1. Bi3SbS2Te4 (space group R3m), -3.6% biaxial strain in the (0001) plane: HSE06+D3 calculated bandgap 1.10 eV
2. C5H3I2N (space group Fmm2): DD-RSH-CAM calculated bandgap 5.41 eV
3. NiAs-type BaO (space group P63/mmc): HSE06 calculated bandgap 3.83 eV [experimental value: BaO (Fm-3m): band gap 4.2 eV (single crystal)]
4. KScTe2 (space group P63/mmc): evGW@r2SCAN calculated bandgap 2.53 eV
5. CrMoP2 (space group P-6m2), P-6m2 order with 12% unlike pairs: PBEsol+DMFT calculated bandgap 0.00 eV
6. SrAg2GeS3Se (space group P21): HSE06 calculated bandgap 1.34 eV
7. LaInBi2 (space group P6/mmm): r²SCAN calculated bandgap 0.00 eV
8. Nb2PtLi3 (space group Pmm2), on the lattice of Nb2PtPd3: WC calculated bandgap 0.00 eV
9. Y2Ag6Al (space group C2/m): r²SCAN calculated bandgap 0.00 eV
10. V5S6 (space group P-31c): PBEsol+DMFT calculated bandgap 0.00 eV
11. scandium oxide (space group Pbca), +3.6% biaxial strain in the (100) plane: evGW0@r2SCAN calculated bandgap 6.36 eV [experimental value: unstrained Sc2O3 (Ia-3): band gap 6.0 eV (approximate)]
12. Cu2AuAl (space group P4/mmm), on the lattice of Pd2AuAl: HSE06 calculated bandgap 0.00 eV
13. C14H12O8S4 (space group P-1), -0.5% uniaxial strain along [001]: HSE06+D3(BJ) calculated bandgap 1.61 eV
14. VAgCd2 (space group P4/mmm), on the lattice of VCuCd2: r²SCAN calculated bandgap 0.00 eV
15. Sb4TeSe3Cl4 (space group P3m1), -2.4% biaxial strain in the (0001) plane: r2SCAN+D3(BJ) calculated bandgap 1.32 eV
16. Y3SbO6 (space group R-3): M06-SX calculated bandgap 3.32 eV